When platinum substituting for silicon in beta-silicon carbide (total magnetic moment 1 μB for q = +1 and 2 μB for q = 0) is calculated with r2SCAN (remark: the spin is unsure; such energies were too low in their lab check), the Eem^vert (e⁻ capture, initial q = +1) is 0.54 eV, the vertical optical ionization energy, electron to the conduction band, initial charge state 0 is 1.06 eV, the vertical PL energy, valence band hole captured by the defect at q = 0 is 0.67 eV and the vertical optical transition energy for hole ionization at q = +1 is 1.19 eV. When a missing oxygen atom neighboring an interstitial hydrogen atom in ordered Hf0.5Zr0.5O2 (Pc) (O site, CN = 1 Hf + 2 Zr, ⟨d⟩ = 2.11 Å, M = 0 μB (q = -1) and 1 μB (q = -2), metastable geometry for q = -1) is calculated with DD-r²SCAN (remark: a lower electronic state was found; the host also self-traps holes; such values missed their lab check), the vertical PL energy, valence band hole captured by the defect at q = -2 is 4.39 eV and the vertical optical transition energy for hole ionization at q = -1 is 6.33 eV. When interstitial Mo in zinc-blende GaAs (F-43m) (net spin 1 μB at charge +1 and 0 μB at charge 0) is calculated with r2SCAN (remark: such energies were too low in their lab check), the Eem^vert (e⁻ capture, initial q = +1) is 0.17 eV, the vertical optical ionization energy, electron to the conduction band, initial charge state 0 is 0.48 eV, the vertical PL energy, valence band hole captured by the defect at q = 0 is 0.47 eV and the vertical optical transition energy for hole ionization at q = +1 is 0.78 eV. We ran HISS on nitrogen substituting for oxygen in m-zirconium dioxide (3-fold Zr-coordinated O site, mean distance 2.09 Å, total magnetic moment 1 μB for q = +2 and 0 μB for q = +1, metastable configuration for q = +2) (remark: one charge is never the lowest (negative U); such values missed their lab check) and found that its Eem^vert (e⁻ capture, initial q = +2) is 2.45 eV and its vertical optical ionization energy, electron to the conduction band, initial charge state +1 is 5.34 eV. When cobalt substituting for titanium in anatase titanium dioxide (I41/amd) (total magnetic moment 4 μB for q = -1 and 3 μB for q = -2) is calculated with DD-r²SCAN (remark: the host also self-traps holes; such values missed their lab check), the vertical PL energy, valence band hole captured by the defect at q = -2 is 1.65 eV and the vertical optical transition energy for hole ionization at q = -1 is 3.36 eV. When carbon substituting for silicon neighboring a missing germanium atom in zinc blende Si0.5Ge0.5 (alloy with ordered site occupancy, spin-only moment 0 μ_B at charge state 0, 1 μ_B at charge state -1) is calculated with HISS (remark: the same atoms are lower as another defect; the spin is unsure; may be a broken-symmetry spin state; such values missed their lab check), the Eem^vert (e⁻ capture, initial q = 0) is 0.34 eV, the vertical optical ionization energy, electron to the conduction band, initial charge state -1 is 0.98 eV, the vertical PL energy, valence band hole captured by the defect at q = -1 is 0.38 eV and the vertical optical transition energy for hole ionization at q = 0 is 1.01 eV. When palladium substituting for aluminum in wurtzite aluminum nitride (total magnetic moment 2 μB for q = +1 and 3 μB for q = 0) is calculated with r2SCAN (remark: such energies were too low in their lab check), the Eem^vert (e⁻ capture, initial q = +1) is 3.50 eV, the vertical optical ionization energy, electron to the conduction band, initial charge state 0 is 4.68 eV, the vertical PL energy, valence band hole captured by the defect at q = 0 is 0.23 eV and the vertical optical transition energy for hole ionization at q = +1 is 1.41 eV. We ran HISS on interstitial Ta in alpha-Al2O3 (R-3c) (net spin 2 μB at charge -1 and 1 μB at charge -2, in a metastable form at charge -2) (remark: one charge is never the lowest (negative U); the spin is unsure; such values missed their lab check) and found that its Eem^vert (e⁻ capture, initial q = -1) is 0.44 eV, its vertical optical ionization energy, electron to the conduction band, initial charge state -2 is 2.78 eV, its vertical PL energy, valence band hole captured by the defect at q = -2 is 6.66 eV and its vertical optical transition energy for hole ionization at q = -1 is 9.00 eV. When yttrium substituting for hafnium neighboring an interstitial hydrogen atom in monoclinic hafnia (P21/c) (spin magnetic moments of 1 and 0 μB in charge states -1 and -2, respectively, metastable in charge state -1) is calculated with DD-r²SCAN (remark: one charge is never the lowest (negative U); the pair isn't bound at some charges; such values missed their lab check), the Eem^vert (e⁻ capture, initial q = -1) is 1.15 eV and the vertical optical ionization energy, electron to the conduction band, initial charge state -2 is 5.03 eV. When Cu on La's site in hexagonal La2O3 (P-3m1) (net spin 2 μB at charge +2 and 1 μB at charge +1) is calculated with HSE06 (remark: it has rearranged away from the named sites; the same atoms are lower as another defect; such energies were too low in their lab check), the Eem^vert (e⁻ capture, initial q = +2) is 3.59 eV. When gallium substituting for zinc neighboring a missing zinc atom in wurtzite zinc oxide (P63mc) (total magnetic moment 1 μB for q = 0 and 0 μB for q = -1) is calculated with HSE06 (remark: such energies were too low in their lab check), the Eem^vert (e⁻ capture, initial q = 0) is 0.88 eV, the vertical optical ionization energy, electron to the conduction band, initial charge state -1 is 2.29 eV, the vertical PL energy, valence band hole captured by the defect at q = -1 is 0.25 eV and the vertical optical transition energy for hole ionization at q = 0 is 1.67 eV. We ran HSE06 on rhenium substituting for magnesium in periclase (magnesium oxide) (total magnetic moment 2 μB for q = +3 and 3 μB for q = +2) (remark: such energies were too low in their lab check) and found that its Eem^vert (e⁻ capture, initial q = +3) is 4.25 eV and its vertical optical transition energy for hole ionization at q = +3 is 2.29 eV. We ran r2SCAN on molybdenum substituting for gallium in β-gallium(III) oxide (C2/m) (Ga site with 6 O ligands, mean bond length 2.00 Å, net spin moment 1 μB when the charge is +2 and 2 μB when it is +1) (remark: such energies were too low in their lab check) and found that its Eem^vert (e⁻ capture, initial q = +2) is 0.69 eV and its vertical optical ionization energy, electron to the conduction band, initial charge state +1 is 2.51 eV. We ran HISS on aluminum substituting for gallium neighboring lithium substituting for zinc in InGaZnO4 (IGZO) (P2/m) (no cation disorder, net spin moment per supercell 1 μB in charge state 0 and 0 μB in charge state -1) (remark: the pair isn't bound at some charges; such values missed their lab check) and found that its Eem^vert (e⁻ capture, initial q = 0) is 1.58 eV and its vertical optical transition energy for hole ionization at q = 0 is 2.47 eV. When substitutional tellurium neighboring an interstitial carbon atom in diamond cubic silicon (Fd-3m) (total magnetic moment 1 μB for q = +1 and 0 μB for q = 0) is calculated with HSE06 (remark: such energies were too low in their lab check), the Eem^vert (e⁻ capture, initial q = +1) is 0.45 eV, the vertical optical ionization energy, electron to the conduction band, initial charge state 0 is 0.65 eV, the vertical PL energy, valence band hole captured by the defect at q = 0 is 0.49 eV and the vertical optical transition energy for hole ionization at q = +1 is 0.69 eV. We ran r2SCAN on fluorine substituting for oxygen in cubic yttria (spin magnetic moments of 1 and 0 μB in charge states 0 and -1, respectively, metastable in charge state 0) (remark: it has rearranged away from the named sites; the host also self-traps holes; such energies were too low in their lab check) and found that its vertical PL energy, valence band hole captured by the defect at q = -1 is 3.18 eV.